First-principles data

crystal, system, functional, remark, result
an isolated pair of neutral Mg and Pd atoms, "lowest electronic state found, head-on collision, by centre-of-mass energy", scalar-relativistic LDA, not checked against measurements, distance of closest approach (at 1000 eV) 0.509 Å; distance of closest approach (at 3000 eV) 0.340 Å
an isolated pair of neutral Ar and Tc atoms, "lowest electronic state found, head-on collision, by centre-of-mass energy", scalar-relativistic LDA, not checked against measurements, distance of closest approach (at 1000 eV) 0.559 Å; distance of closest approach (at 3000 eV) 0.3825 Å
"Ni–Cu pair (neutral atoms, isolated)", "lowest state found, impact parameter b = 0, vs. Ecm", scalar-relativistic r2SCAN, not checked against measurements, distance of closest approach (at 1000 eV) 0.531 Å; distance of closest approach (at 3000 eV) 0.3802 Å
an isolated pair of neutral Zn and Rh atoms, "lowest electronic state found, head-on collision, by centre-of-mass energy", scalar-relativistic CCSD(T), not checked against measurements, distance of closest approach (at 1000 eV) 0.612 Å
"Ti–Tl pair (neutral atoms, isolated)", "lowest state found, impact parameter b = 0, vs. Ecm", scalar-relativistic ωB97M-V, not checked against measurements, distance of closest approach (at 300 eV) 0.886 Å; distance of closest approach (at 1000 eV) 0.649 Å; distance of closest approach (at 3000 eV) 0.4616 Å
"Co–As pair (neutral atoms, isolated)", "lowest state found, impact parameter b = 0, vs. Ecm", scalar-relativistic Hartree-Fock, not checked against measurements, distance of closest approach (at 3 eV) 1.865 Å; distance of closest approach (at 10 eV) 1.561 Å; distance of closest approach (at 30 eV) 1.279 Å; distance of closest approach (at 100 eV) 1.009 Å; distance of closest approach (at 300 eV) 0.786 Å; distance of closest approach (at 1000 eV) 0.556 Å
"Na–Hf pair (neutral atoms, isolated)", "lowest state found, impact parameter b = 0, vs. Ecm", scalar-relativistic LDA, not checked against measurements, distance of closest approach (at 300 eV) 0.732 Å; distance of closest approach (at 1000 eV) 0.521 Å; distance of closest approach (at 3000 eV) 0.3583 Å
"Sb–Xe pair (neutral atoms, isolated)", "lowest state found, impact parameter b = 0, vs. Ecm", scalar-relativistic CCSD(T), not checked against measurements, distance of closest approach (at 1 eV) 2.945 Å; distance of closest approach (at 3 eV) 2.405 Å; distance of closest approach (at 10 eV) 1.992 Å; distance of closest approach (at 30 eV) 1.662 Å; distance of closest approach (at 100 eV) 1.308 Å; distance of closest approach (at 300 eV) 1.022 Å
"Li–Xe pair (neutral atoms, isolated)", "lowest state found, impact parameter b = 0, vs. Ecm", scalar-relativistic LDA, not checked against measurements, distance of closest approach (at 1000 eV) 0.3421 Å; distance of closest approach (at 3000 eV) 0.2078 Å
an isolated pair of neutral Mo and Pd atoms, "lowest electronic state found, head-on collision, by centre-of-mass energy", scalar-relativistic LDA, not checked against measurements, distance of closest approach (at 1000 eV) 0.686 Å; distance of closest approach (at 3000 eV) 0.487 Å
"He–Ru pair (neutral atoms, isolated)", "lowest state found, impact parameter b = 0, vs. Ecm", scalar-relativistic r2SCAN, not checked against measurements, distance of closest approach (at 1 eV) 1.712 Å; distance of closest approach (at 3 eV) 1.344 Å; distance of closest approach (at 10 eV) 1.089 Å; distance of closest approach (at 30 eV) 0.864 Å; distance of closest approach (at 100 eV) 0.626 Å; distance of closest approach (at 300 eV) 0.4414 Å
"He–Bi pair (neutral atoms, isolated)", "lowest state found, impact parameter b = 0, vs. Ecm", scalar-relativistic Hartree-Fock, not checked against measurements, distance of closest approach (at 1000 eV) 0.3158 Å; distance of closest approach (at 3000 eV) 0.1904 Å
"Cu–Xe pair (neutral atoms, isolated)", "lowest state found, impact parameter b = 0, vs. Ecm", scalar-relativistic r2SCAN, not checked against measurements, distance of closest approach (at 1000 eV) 0.640 Å; distance of closest approach (at 3000 eV) 0.458 Å
"Br–Re pair (neutral atoms, isolated)", "lowest state found, impact parameter b = 0, vs. Ecm", scalar-relativistic CCSD(T), "not checked against measurements; lacks spin-orbit coupling, which matters here", distance of closest approach (at 1 eV) 1.893 Å; distance of closest approach (at 3 eV) 1.815 Å; distance of closest approach (at 10 eV) 1.652 Å; distance of closest approach (at 30 eV) 1.437 Å; distance of closest approach (at 100 eV) 1.168 Å
"Li–Ta pair (neutral atoms, isolated)", "lowest state found, impact parameter b = 0, vs. Ecm", scalar-relativistic PBE0, "not checked against measurements; lacks spin-orbit coupling, which matters here", distance of closest approach (at 1 eV) 1.810 Å; distance of closest approach (at 3 eV) 1.595 Å; distance of closest approach (at 10 eV) 1.248 Å; distance of closest approach (at 30 eV) 0.999 Å; distance of closest approach (at 100 eV) 0.741 Å
"I–Ta pair (neutral atoms, isolated)", "lowest state found, impact parameter b = 0, vs. Ecm", scalar-relativistic MP2, "not checked against measurements; lacks spin-orbit coupling, which matters here; less sure, as one determinant describes the pair poorly", distance of closest approach (at 1 eV) 2.025 Å; distance of closest approach (at 3 eV) 1.944 Å
"Kr–Te pair (neutral atoms, isolated)", "lowest state found, impact parameter b = 0, vs. Ecm", scalar-relativistic LDA, not checked against measurements, distance of closest approach (at 1 eV) 2.319 Å; distance of closest approach (at 3 eV) 2.080 Å; distance of closest approach (at 10 eV) 1.803 Å; distance of closest approach (at 30 eV) 1.531 Å; distance of closest approach (at 100 eV) 1.215 Å; distance of closest approach (at 300 eV) 0.939 Å
an isolated pair of neutral V and Sr atoms, "lowest electronic state found, head-on collision, by centre-of-mass energy", scalar-relativistic PBE0, not checked against measurements, distance of closest approach (at 1 eV) 2.123 Å; distance of closest approach (at 3 eV) 1.879 Å; distance of closest approach (at 10 eV) 1.596 Å; distance of closest approach (at 30 eV) 1.332 Å; distance of closest approach (at 100 eV) 1.049 Å; distance of closest approach (at 300 eV) 0.810 Å
"Mn–Ga pair (neutral atoms, isolated)", "lowest state found, impact parameter b = 0, vs. Ecm", scalar-relativistic CCSD(T), "not checked against measurements; less sure, as one determinant describes the pair poorly", distance of closest approach (at 30 eV) 1.268 Å
"Mg–Os pair (neutral atoms, isolated)", "lowest state found, impact parameter b = 0, vs. Ecm", scalar-relativistic LDA, "not checked against measurements; lacks spin-orbit coupling, which matters here", distance of closest approach (at 1 eV) 1.884 Å; distance of closest approach (at 3 eV) 1.740 Å; distance of closest approach (at 10 eV) 1.527 Å; distance of closest approach (at 30 eV) 1.273 Å; distance of closest approach (at 100 eV) 1.008 Å
"Sr–I pair (neutral atoms, isolated)", "lowest state found, impact parameter b = 0, vs. Ecm", scalar-relativistic LDA, not checked against measurements, distance of closest approach (at 1 eV) 2.161 Å; distance of closest approach (at 3 eV) 2.070 Å; distance of closest approach (at 10 eV) 1.872 Å; distance of closest approach (at 30 eV) 1.600 Å; distance of closest approach (at 100 eV) 1.256 Å; distance of closest approach (at 300 eV) 0.960 Å
"V–Ge pair (neutral atoms, isolated)", "lowest state found, impact parameter b = 0, vs. Ecm", scalar-relativistic r2SCAN, not checked against measurements; r2SCAN's free V atom has a configuration that isn't the lowest in CCSD(T), distance of closest approach (at 1 eV) 1.762 Å; distance of closest approach (at 3 eV) 1.665 Å; distance of closest approach (at 10 eV) 1.482 Å; distance of closest approach (at 30 eV) 1.259 Å; distance of closest approach (at 100 eV) 1.000 Å
an isolated pair of neutral Fe and Hg atoms, "lowest electronic state found, head-on collision, by centre-of-mass energy", scalar-relativistic CCSD(T), "not checked against measurements; less sure, as one determinant describes the pair poorly", distance of closest approach (at 1 eV) 2.313 Å; distance of closest approach (at 3 eV) 2.020 Å; distance of closest approach (at 10 eV) 1.714 Å; distance of closest approach (at 30 eV) 1.438 Å; distance of closest approach (at 100 eV) 1.131 Å
"Ti–In pair (neutral atoms, isolated)", "lowest state found, impact parameter b = 0, vs. Ecm", scalar-relativistic Hartree-Fock, not checked against measurements, distance of closest approach (at 1000 eV) 0.606 Å; distance of closest approach (at 3000 eV) 0.4182 Å